First-principles data

LiBaTlSb2 [I-4m2], on the lattice of LiBaInSb2 by r2SCAN meta-GGA => average nearest-neighbour interatomic distance 3.095 Å, average distance from the Tl site to its 8 nearest neighbors 3.075 Å
ZrNiAs [P63/mmc] by HSE12s => calculated E_gap 0.00 eV
YScBi2O8 (yttrium scandium bismuth oxide) [P2, #3] by r2SCAN meta-GGA => density 7.123 g/cm^3, average nearest-neighbour interatomic distance 2.092 Å, a 5.094 Å, lattice constant b 5.772 Å, c-axis lattice parameter 5.400 Å, angle between the a and c axes of the conventional cell 93.43 degrees
CaVSb2 [R3m] by r2SCAN meta-GGA => ΔEf -0.51 eV atom⁻¹
CaPtAl intermetallic [P-62m, #189] by HSE06 hybrid DFT => incompressibility 89 GPa
Ti2InC (titanium indium carbide) [P6_3/mmc, #194], -0.75% uniaxial strain along [0001] by HSE06 hybrid DFT => V/N 14.8 Å³ per atom
Ca3In2Ga intermetallic [Cmmm, #65] by PET-MAD-S 1.6 (machine-learned potential) => V/N 26.9 Å³ per atom
RbMg4P2Bi [P4/mmm, #123] by DFT (PBEsol) (remark: without LO-TO splitting) => highest phonon wavenumber at q = 0 (without LO–TO splitting) 320 1/cm
Mo2IrNiCu2Al2 [P-4m2] by DFT (PBEsol) => calculated E_gap 0.00 eV
Sn3Si2Ge2C3 [Cm, #8] by r2SCAN meta-GGA => avg. NN distance (Si) 2.119 Å, avg. NN distance (Ge) 1.997 Å
ScNi4Cu intermetallic [F-43m, #216] by DFT-LDA => ΔEf -0.33 eV atom⁻¹
beta-TiBr3, at 2 GPa by r2SCAN+D3(BJ) (remark: doubtful: the k-mesh, or the interpolation on it, may be too coarse) => total magnetic moment per atom 0.04 Bohr magnetons per atom